Calculated properties

According to DFT-PBEsol, As₂Ge₂HfZr (No. 99) (remark: doubtful) has an average DOS within approximately ±0.2 eV of the Fermi level of 0.352 states/eV per atom.
At the DFT-r2SCAN level, IrO₄Pd (No. 65) (+0.75% biaxial strain in the (001) plane) shows an average DOS within approximately ±0.2 eV of the Fermi level of 0.322 states/eV per atom, a spin polarization around the Fermi energy of 1.46 %, a maximum local spin moment of 0.505 μ_B, an E(ε) − E(0) of 1.360 meV atom⁻¹ and an average in-plane stress (σxx + σyy)/2 (tensile > 0) of 2.626 GPa.
According to DFT-PBEsol, SZr₂ (No. 164) has an average DOS within approximately ±0.2 eV of the Fermi level of 0.462 states/eV per atom and a Fermi velocity averaged over the Fermi surface of 3.286 10⁵ m/s.
At the DFT-r2SCAN level, MoTa₂Ti (No. 216) shows an average DOS within approximately ±0.2 eV of the Fermi level of 1.435 states/eV per atom, a Fermi velocity averaged over the Fermi surface of 4.708 10⁵ m/s, an isotropically averaged Drude plasma energy of 7.605 eV and a direction-averaged resistivity scaling figure of merit (ρ0λ) of 4.585 10⁻¹⁶ Ω m².
At the LDA (VWN) level, Co₄ScTi (No. 216) shows an average DOS within approximately ±0.2 eV of the Fermi level of 1.114 states/eV per atom.
At the LAK level, Au2AgSn2 (P3m1) shows an average DOS within approximately ±0.2 eV of the Fermi level of 0.325 states/eV per atom.
According to WC, Hf2InGa (P4/mmm) has an average DOS within approximately ±0.2 eV of the Fermi level of 0.668 states/eV per atom, a GH of 55.92 GPa, a VRH-averaged elastic modulus E of 144.8 GPa, a C11 of 195.1 GPa, a C12 of 76.27 GPa and a C13 of 82.28 GPa.
According to AM05, Ce₃GaN (No. 221) has an average DOS within approximately ±0.2 eV of the Fermi level of 2.152 states/eV per atom, a spin polarization around the Fermi energy of 32.22 %, a GH of 50.29 GPa, a VRH-averaged elastic modulus E of 125.2 GPa, a C11 of 176.8 GPa and a C12 of 33.95 GPa.
At the r²SCAN+SOC level, Mg₂Rh (No. 15) shows an average DOS within approximately ±0.2 eV of the Fermi level of 0.436 states/eV per atom.
At the mBEEF level, L12 Ir₃Sc (No. 221) shows an average DOS within approximately ±0.2 eV of the Fermi level of 0.991 states/eV per atom and a Fermi velocity averaged over the Fermi surface of 4.098 10⁵ m/s.
According to mBEEF, C₂MoTi (No. 160) has an average DOS within approximately ±0.2 eV of the Fermi level of 0.048 states/eV per atom.
According to DFT (LDA), 1T-Se₂Ta has an average DOS within approximately ±0.2 eV of the Fermi level of 0.475 states/eV per atom and a Fermi velocity averaged over the Fermi surface of 5.923 10⁵ m/s.
At the r²SCAN+SOC level, AsNb₃Si₅ (No. 5) shows an average DOS within approximately ±0.2 eV of the Fermi level of 0.280 states/eV per atom.
At the r²SCAN+D3(BJ)-ATM level, CGeNbZr (No. 164) shows an average DOS within approximately ±0.2 eV of the Fermi level of 0.365 states/eV per atom.
At the MS2 level, BaGeSb (No. 187) (on the lattice of BaGeAs) shows an average DOS within approximately ±0.2 eV of the Fermi level of 0.495 states/eV per atom.
At the TPSS level, NW (No. 8) shows an average DOS within approximately ±0.2 eV of the Fermi level of 0.134 states/eV per atom.